Computed values

Q: What does r2SCAN meta-GGA give for Ca2BiO2(AsO4) in Cmc21?
A: The EFG V_zz (Ca) is -2.63 ×10²¹ V/m², the Ca quadrupolar asymmetry parameter η_Q is 0.92, the magnitude of the Ca quadrupole coupling constant is 2.59 MHz, the highest nuclear quadrupole resonance frequency of calcium is 0.505 MHz, the EFG V_zz (Bi) is -32.7 ×10²¹ V/m² and the Bi quadrupolar asymmetry parameter η_Q is 0.24.

Q: What does r2SCAN+U give for AgCoF4 in P-1?
A: The m_e* (DOS) is 21 m_0, the effective density of states in the conduction band at 300 K is 2.4e+21 cm^-3, the E(next same-spin CB) − E(lowest CB) is 0.00 eV, the hole effective mass is 6.0 m_0, the hole density-of-states effective mass is 13 m_0 and the effective DOS N_v (T = 300 K) is 1.1e+21 cm^-3.

Task: estimate the r2SCAN meta-GGA result for Bi2V3S6 in P6_3/mcm.
Answer: Bi 6s contribution to N(E_F) in states per eV per Bi atom 0.007, Bi 6p contribution to N(E_F) in states per eV per Bi atom 0.074, V 3d contribution to N(E_F) in states per eV per V atom 0.29 and S 3p contribution to N(E_F) in states per eV per S atom 0.023

Q: What does r2SCAN meta-GGA give for Nb3Mn8Al in Cm?
A: The mean atomic volume is 14.3 Å³ per atom.

Q: What does r2SCAN meta-GGA give for SrRhAs2 in Cmcm?
A: The EFG V_zz (Sr) is -0.83 ×10²¹ V/m², the Sr quadrupolar asymmetry parameter η_Q is 0.31, the magnitude of the Sr quadrupole coupling constant is 6.09 MHz, the highest nuclear quadrupole resonance frequency of strontium is 1.01 MHz, the EFG V_zz (Rh) is -4.59 ×10²¹ V/m² and the Rh quadrupolar asymmetry parameter η_Q is 0.51.

Q: What does r2SCAN+SOC give for La2MnIr3 in R-3m?
A: The magnetic anisotropy energy density is 1.44 MJ/m³ and the anisotropy energy E_ani is 1.0 meV per magnetic atom.

Task: estimate the r2SCAN meta-GGA result for LiGe2O2(AsO4) in C2/c.
Answer: mean atomic volume 11.7 Å³ per atom

Task: estimate the r2SCAN shifted to the HSE06 gap result for Na2AgNbS4 in I-42m.
Answer: ordinary refractive index at 589 nm 2.76 and refractive index at 589 nm for light polarized along c 2.85

Task: estimate the r2SCAN meta-GGA result for NaBCl4 in I-42m.
Answer: EFG V_zz (Na) -0.34 ×10²¹ V/m², Na quadrupolar asymmetry parameter η_Q 0.00, magnitude of the Na quadrupole coupling constant 0.865 MHz, highest nuclear quadrupole resonance frequency of sodium 0.432 MHz, EFG V_zz (B) 0.014 ×10²¹ V/m² and B quadrupolar asymmetry parameter η_Q 0.00

Q: What does r2SCAN meta-GGA give for MgPd2PtO6 in Cmmm?
A: The E_form is -1.06 eV/atom.

Task: estimate the r2SCAN+rVV10 result for C22H28Br2N4O2PdS2 in P-1.
Answer: C 2p PDOS per atom integrated over occupied states 2.8, occupied C 2p band center relative to the valence band maximum -4.91 eV, O 2p PDOS per atom integrated over occupied states 4.6, occupied O 2p band center relative to the valence band maximum -3.66 eV, S 3p PDOS per atom integrated over occupied states 4.2 and occupied S 3p band center relative to the valence band maximum -2.26 eV

Task: estimate the r2SCAN meta-GGA result for Mn2Pd3Zn in P2/m.
Answer: average Bader charge of Mn 0.80 e, average Bader charge of Pd -0.67 e and average Bader charge of Zn 0.42 e

Q: What does r2SCAN meta-GGA give for Pd2CuAu2 in C2/m?
A: The intensity reflection coefficient at 450 nm is 52 %, the intensity reflection coefficient at 550 nm is 58 %, the intensity reflection coefficient at 633 nm is 62 % and the intensity reflection coefficient at 650 nm is 63 %.

Q: What does r2SCAN meta-GGA give for YCoRu2C in P4/mmm?
A: The electronic density of states at the Fermi level N(E_F) is 0.40 per eV per atom.

Task: estimate the r2SCAN+rVV10 result for MgSbS2Br in C2/m.
Answer: average Bader charge of Mg 1.70 e, average Bader charge of Sb 1.32 e, average Bader charge of S -1.11 e and average Bader charge of Br -0.81 e

Q: What does r2SCAN shifted to the HSE06 gap+SOC give for Ca4BiNTe in Cmcm?
A: The RI at 589 nm (along a) is 3.24, the b-axis refractive index at 589 nm is 3.17 and the refractive index at 589 nm for light polarized along c is 3.17.

Task: estimate the r2SCAN meta-GGA result for Ti4AuC2Sb in P-6m2.
Answer: average volume of titanium atoms by Bader partitioning 9.5 Å^3, average volume of gold atoms by Bader partitioning 24.5 Å^3, average volume of carbon atoms by Bader partitioning 13.7 Å^3 and average volume of antimony atoms by Bader partitioning 25.1 Å^3

Task: estimate the r2SCAN meta-GGA result for W5Mn in Cmmm.
Answer: CIELAB lightness L* 81, a* coordinate in CIELAB color space 1, b* value 5 and chroma in the CIE L*a*b* colour space 5

Task: estimate the r2SCAN+rVV10 result for Mn2TaSe6 in C2/m.
Answer: Mn 3d contribution to N(E_F) in states per eV per Mn atom 0.33, Ta 5d contribution to N(E_F) in states per eV per Ta atom 0.70 and Se 4p contribution to N(E_F) in states per eV per Se atom 0.28

Task: estimate the r2SCAN+U result for MnTi(PO4)2 in R3.
Answer: m_e* (DOS) 14 m_0, effective density of states in the conduction band at 300 K 1.4e+21 cm^-3, E(next same-spin CB) − E(lowest CB) 0.07 eV, exchange splitting between the conduction band minima of the two spin channels 0.00 eV, hole effective mass 46 m_0 and hole density-of-states effective mass 17 m_0

Q: What does r2SCAN meta-GGA give for SrAu2Zn4 in P42/mnm?
A: The mean atomic volume is 18.7 Å³ per atom.

Q: What does r2SCAN+rVV10 give for Pb2SnAt6 in C2/m?
A: The mean atomic volume is 43.9 Å³ per atom.

Q: What does r2SCAN meta-GGA give for CrNi6Rh in Fmmm?
A: The Ni–Ni nearest-neighbor distance is 2.43 Å and the minimum chromium–rhodium bond distance d_min is 2.51 Å.

Q: What does r2SCAN meta-GGA give for Ba3Zr2O7 in I4/mmm?
A: The Ba 5p PDOS per atom integrated over occupied states is 5.9, the occupied Ba 5p band center relative to the valence band maximum is -10.63 eV, the Zr 4d PDOS per atom integrated over occupied states is 1.9, the occupied Zr 4d band center relative to the valence band maximum is -2.58 eV, the O 2p PDOS per atom integrated over occupied states is 5.1 and the occupied O 2p band center relative to the valence band maximum is -1.46 eV.